crystal, space group, system, theory, remark, result
O/Ru(10-11) adlayer system with atomic O, -, supercell area of 0.93 nm², RPBE//rev-vdW-DF2, -, "adlayer formation energy per adsorbate at 1.1/nm², with gas-phase O2 as the reference state -2.69 eV; adlayer formation energy per adsorbate at 4.3/nm², with gas-phase O2 as the reference state -2.60 eV; adlayer formation energy per adsorbate at 7.6/nm², with gas-phase O2 as the reference state -2.41 eV; adlayer formation energy per adsorbate at 9.7/nm², with gas-phase O2 as the reference state -2.19 eV; adlayer formation energy per adsorbate at 11.9/nm², with gas-phase O2 as the reference state -1.96 eV; adlayer formation energy per adsorbate at 15.1/nm², with gas-phase O2 as the reference state -1.67 eV"
the gas-phase reaction SnH3(NMe2) → SnH4 + MeN=CH2, -, -, ωB97M(2)//PBE0-D3(BJ), not checked against measurements, ΔH(298 K) of reaction 79.6 kJ/mol
As_N at the 180° domain wall parallel to (11-20) in hexagonal wurtzite AlN, -, "armchair IDB, q = 0, 1 defect per 107 Å² of wall, rigid planar wall motion", LDA on r2SCAN+rVV10 geometries, not checked against measurements, "ΔE‡ of the domain-wall step through the defect, easier direction 1.688 eV; E_b (wall step through the defect, harder direction) 1.688 eV; largest overall uphill energy for the domain wall to get past the defect, easier of the two directions 2.119 eV; largest overall uphill energy for the domain wall to get past the defect, harder of the two directions 2.119 eV; activation energy for motion of an equal area of pristine domain wall 1.946 eV"
H:Si0.5Ge0.5(100)-2×1 with both atoms of every dimer singly H-terminated, -, "band of the Ge-H stretch of GeH bonded to Ge and two Si (2 modes per cell), 1.2 nm² surface cell", rev-vdW-DF2, one random arrangement of the alloy, intensity-weighted mean harmonic frequency 1974 cm^-1
"bare Ru(0001) versus dried amorphous SiO2, with strained, exposed Si and 1.4 free OH per nm²", -, "initial uptake of tricarbonyl(trimethylenemethane)ruthenium after the inhibitor aniline (100 Pa; a layer with a one-molecule gap in each cell wherever it stays), p_precursor = 10 Pa", transition-state theory on r2SCAN+rVV10 (no better than guessing on published processes), "this method missed its lab check on sticking probabilities; first steps on ideal surfaces, not a film's selectivity; one patch of a glass that a learned potential made; the slab has a lower form; this approach missed its lab check on selectivity; uptake on Ru(0001) may be too high", log10 of the uptake rate on Ru(0001) over that on dried SiO2 (150 °C) 10.5; log10 of the uptake rate on Ru(0001) over that on dried SiO2 (250 °C) 10.1
"indium zinc oxide (amorphous, 5 In per 1 Zn)", -, "O atom (bonded to 4 In; 3.37 Å from the defect) at an O vacancy holding two H (charge +2; as one H on metal and a hydroxyl; the missing O was bonded to 3 In; nearest metals In at 2.1 Å, In at 2.1 Å, In at 2.3 Å, In at 3.4 Å and In at 3.6 Å)", LAK on r2SCAN geometries, such values missed their lab check; a learned potential made the glass; includes a lasting rearrangement of the glass, nuclear quadrupole coupling constant C_Q of ¹⁷O -2.71 MHz
O-deficient site (V_O) with added H close to the a-HfO2/a-InGaZnO4 interface, -, "within non-crystalline InGaZnO4, 2.4 Å from interface no. 1", HSE06, one site in one model; one charge is only metastable; the glass itself may hold the carrier; the passivant doesn't stay bonded at the defect; includes a wider rearrangement of the stack; its depth differs with its charge; this method missed its lab check, "ε(+3/+1) − E_VBM, a-InGaZnO4 3.36 eV"
diamond-cubic germanium, -, "Au at a substitutional site, q = -1", HSE06 (partly with r2SCAN force constants) + T-matrix, "not checked against measurements; rough, as its electronic state depends on the k-points; the force constants are rough", resonance frequency for phonon scattering 1.4 THz
"In-Ga-Zn oxide (amorphous, 2:2:1 metal atomic ratio)", -, "Ga atom (bonded to 6 O; 3.34 Å from the defect) at interstitial H (charge -1; as a hydroxyl; nearest metals Zn at 2.4 Å, In at 2.7 Å, In at 2.8 Å, Ga at 2.9 Å and In at 3.1 Å)", HSE06 on r2SCAN geometries, "such values missed their lab check; a learned potential made the glass; metals trap two of the electrons, and in HSE06 such forms are almost never as stable as charge +1", nuclear quadrupole coupling constant C_Q of ⁷¹Ga 6.8 MHz
neutral Nb atom interacting with a neutral Hg atom in vacuum, -, "spin treatment: unrestricted, state: lowest found", scalar-relativistic PBE0, unlike r2SCAN's, net number of unpaired electrons at 0.4 Å 3
gas-phase reaction MoO2Br2 + cyclo[OSiH2OSiH2OSiH2] → MoO2(OSiH2OSiH2OSiH2Br)Br, -, second reactant: a molecular model of a siloxane ring of three Si; surface modeled: silica, PBE0-D3(BJ)//ωB97X-D3(BJ), not checked against measurements, molar reaction enthalpy Δ_rH at T = 298 K -10.7 kJ/mol
Nb, Im-3m, "Al on Nb's site at the coherent twin boundary on (112), after sliding sideways from the ideal structure", PBEsol on r2SCAN geometries, not checked against measurements; the reference site may not be converged, "E_seg at the site nearest the fault plane, negative for binding -0.093 eV"
neutral As atom interacting with a neutral Pt atom in vacuum, -, "lowest electronic state found, head-on collision, vs. center-of-mass energy", scalar-relativistic PBE0, "not checked against measurements; lacks spin-orbit coupling, which matters here", r_min at 1 eV 1.742 Å; r_min at 3 eV 1.685 Å; r_min at 10 eV 1.560 Å; r_min at 30 eV 1.383 Å; r_min at 100 eV 1.148 Å
"(0001)-oriented α-quartz SiO2 with 2 F in place of each of 7.0 O atoms per nm² of its originally bare, siloxane-bridged surface", -, "reaction O(surface) + 2 HF(g) → 2 F(surface) + H2O(g), 1.44 nm² supercell", r2SCAN+rVV10, "not checked against measurements; a rebuilt layer, which a real surface needn't reach", "mean ΔE_rxn from zero up to this coverage -1.41 eV; coverage-averaged reaction energy, 4.9 nm⁻² → this coverage -0.82 eV"
gas-phase reaction Si(NHMe)4 → SiH(NHMe)3 + HN=CH2, -, -, transition-state theory on PBE0-D3(BJ), not checked against measurements, log10 of the HPL rate constant k∞ in s⁻¹ at 200 °C -23.0; log10 of the HPL rate constant k∞ in s⁻¹ at 300 °C -16.7; log10 of the HPL rate constant k∞ in s⁻¹ at 400 °C -12.3
high-pressure orthorhombic tungsten(IV) oxide, -, -, rev-vdW-DF2, -, energy difference E(P21/c) − E(this phase) 0.003 eV atom⁻¹
Al(CH3)2ClI* + Cu* → Al(CH3)ClI* + Cu(CH3)* on Al-terminated θ-CuAl2(001), -, -, rev-vdW-DF2, "this method missed its lab check; the surface itself rearranges; the path may rise further; only an estimate, as no saddle converged", activation barrier with respect to the separately adsorbed reactants 0.44 eV
CO overlayer on tetragonal MoSi2(110) (mixed Mo/Si termination), -, supercell area of 1.25 nm², optB88-vdW//rev-vdW-DF2, "not checked against measurements; a forced packing, past saturation", integral adsorption energy per adsorbate at 12.0 nm⁻² (negative if bound) -1.07 eV; integral adsorption energy per adsorbate at 13.6 nm⁻² (negative if bound) -0.86 eV; integral adsorption energy per adsorbate at 16.8 nm⁻² (negative if bound) -0.51 eV
the gas-phase dissociative electron attachment e⁻ + isoprene → CH2CHCCH2 + CH3⁻, -, "parent molecule: 2-methyl-1,3-butadiene", PBE0-D3(BJ)//ωB97X-D3(BJ), not checked against measurements, thermodynamic threshold energy at 0 K 3.77 eV
copper, No. 225, "Cl at a vacancy trap site, vacancies in thermal equilibrium, Cl2 partial pressure of 1 bar, neglecting compound formation", PBEsol on rescaled r2SCAN geometries, not checked against measurements, "log₁₀ c_eq (dissolved Cl atoms per host atom, T = 100 °C) -25.7; log₁₀ c_eq (dissolved Cl atoms per host atom, T = 400 °C) -15.7; log₁₀ c_eq (dissolved Cl atoms per host atom, T = 800 °C) -11.0"
amorphous InGaZnO4 of low density (4.75 g/cm³), -, "O atom (bonded to 1 In and 2 Ga; 2.97 Å from the defect) at an O vacancy holding one H (charge -1; as H on metal; the missing O was bonded to 3 In; nearest metals In at 2.0 Å, In at 2.2 Å, In at 2.3 Å, Ga at 3.2 Å and Zn at 3.6 Å)", LAK on r2SCAN geometries, "such values missed their lab check; a learned potential made the glass; it may ionize in a larger cell; metals trap two of the electrons, and in HSE06 such forms are almost never as stable as charge +1", nuclear quadrupole coupling constant C_Q of ¹⁷O 6.08 MHz
polar orthorhombic (Pca21) ZrO2 with Lu on 12.5% of the cation sites and Ta on 12.5% of the cation sites, -, "stress-free, one quasi-random Zr24Lu4Ta4O64 cell", r2SCAN+rVV10, -, average Bader charge of Lu 2.22 e; average Bader charge of Zr 2.69 e; average Bader charge of Ta 3.03 e; average Bader charge of O -1.34 e
Ag_5 on clean Si(100)-p(2×2) with buckled dimers, -, "most stable cluster geometry obtained, surface reaction not included", r2SCAN+rVV10, this method missed its lab check, excess energy per atom relative to the bulk metal 0.21 eV; cluster binding energy per atom with respect to atoms in vacuum (> 0 if bound) 2.96 eV; binding energy relative to separate adsorbed clusters of 3 and 2 atoms (positive if bound) 0.37 eV
baddeleyite-type hafnium(IV) oxide, -, "W at an interstitial site, charge -1, spin 1/2, about C1 symmetry, nucleus: W with 5 O at 2.11 to 2.28 Å and 2 Hf at 2.55 to 2.58 Å, part of the defect and with the most spin", HSE06, -, N↑ − N↓ in the atom's Voronoi cell 0.722 electrons; site-projected net spin of s character (PAW sphere) 0.062 electrons; p-projected spin magnetization within the atom's PAW sphere 0.003 electrons; d-orbital spin population in the atom's PAW sphere 0.622 electrons
the reaction CCHCHCCCO* → CCHCHCC* + CO* on Mo(111), -, -, harmonic transition-state theory on r2SCAN+rVV10//rev-vdW-DF2, "the same calculation in rev-vdW-DF2 missed its lab check on barriers; the barrier may be too low, as DFT didn't follow the whole path", "200 °C forward rate constant, log10(k/s⁻¹) 6.2; 300 °C forward rate constant, log10(k/s⁻¹) 7.4; 400 °C forward rate constant, log10(k/s⁻¹) 8.3; log10 k_b (s⁻¹ per site, unit coverages) at 300 °C 5.0"
wolfram, No. 229, "C at an interstitial site, in equilibrium with CH4 and H2 at 1 bar each, compound phases excluded", PBEsol on rescaled r2SCAN geometries, the same calculation in r2SCAN missed its lab check on heats of solution, log₁₀ solubility of C (C/host atomic ratio) at 100 °C -33.8; log₁₀ solubility of C (C/host atomic ratio) at 400 °C -16.3; log₁₀ solubility of C (C/host atomic ratio) at 800 °C -7.9
gaseous SO(OH)2, -, name: sulfurous acid, r2SCAN-D4//ωB97X-D3(BJ), this method's mean absolute error is over its lab check's limit, IE_v 10.83 eV
amorphous In-Ga-Zn oxide (In:Ga:Zn = 1:3:2), -, "Ga atom (bonded to 4 O; 3.77 Å from the defect) at interstitial H (charge -1; as a hydroxyl; nearest metals Zn at 2.5 Å, In at 2.7 Å, Ga at 2.8 Å, In at 2.8 Å and In at 3.0 Å)", r²SCAN, "not checked against measurements; a learned potential made the glass; metals trap two of the electrons, and in HSE06 such forms are almost never as stable as charge +1; includes a lasting rearrangement of the glass; without the cell's charged background, about 0.2 eV higher per unit of positive charge; with the core hole its sign may differ", "initial-state Ga 1s core-level binding energy shift relative to the Ga average in the defect-free film -0.17 eV; Ga 1s binding energy shift in the initial-state approximation, relative to the same atom without the defect -0.05 eV"
bulk MgCl2, R-3m, etch reaction MgCl2(s) + C2H6(g) → MgCl(C2H5)(g) + HCl(g), rev-vdW-DF2//r2SCAN+rVV10, only r2SCAN+rVV10 has a lab check's verdict, "overall reaction energy, normalized per atom removed 4.65 eV"
"dangling bond on a Si atom back-bonded to three Si, near the interface between SiO2 and Si-strained Si0.75Ge0.25(001)", -, "0.8 Å into the Si0.75Ge0.25 from interface 2, total charge -1, reaction: Si-H + H in a bond of the channel → bare Si + H2", HISS, one path at one site in one model; the bonds that change differ from those named; the reactants have a lower arrangement; the same calculation in HSE06 missed its lab check, forward reaction barrier 1.08 eV
"indium zinc oxide (amorphous, 1 In per 1 Zn)", -, "O atom (bonded to 3 In and 1 Zn; 2.68 Å from the defect) at interstitial H (charge -1; as a hydroxyl; nearest metals In at 2.6 Å, In at 2.6 Å, Zn at 2.7 Å, In at 2.7 Å and Zn at 2.7 Å)", HSE06 on r2SCAN geometries, "such values missed their lab check; a learned potential made the glass; the structure isn't a minimum in HSE06; it may ionize in a larger cell; metals trap two of the electrons, and in HSE06 such forms are almost never as stable as charge +1; includes a lasting rearrangement of the glass", nuclear quadrupole coupling constant C_Q of ¹⁷O -2.44 MHz
beta-Ga2O3, C2/m, "Mg on Ga's site next to interstitial H, charge +1, spin 1/2, on the Ga site with 6 O at a mean 2.00 Å, about C1 symmetry, nucleus: Ga with 4 O at 1.80 to 1.92 Å, 1.92 Å from the atom with the most spin", HSE06, -, ⁶⁹Ga quadrupole coupling constant 32.8 MHz; quadrupolar asymmetry parameter η_Q 0.25; N↑ − N↓ in the atom's Voronoi cell -0.005 electrons; site-projected net spin of s character (PAW sphere) -0.005 electrons; p-projected spin magnetization within the atom's PAW sphere -0.010 electrons; d-orbital spin population in the atom's PAW sphere 0.005 electrons